CH3CH2CH adsorbed on Al/Sc-terminated Al3Sc(111) / rev-vdW-DF2 / shortest bond from adsorbate C to surface Al: 2.11 Å / shortest bond from adsorbate C to surface Sc: 2.26 Å / shortest bond from adsorbate H to surface Sc: 2.15 Å / longest C-H bond length within the adsorbate: 1.13 Å / C-C bond length within the adsorbate: 1.53 Å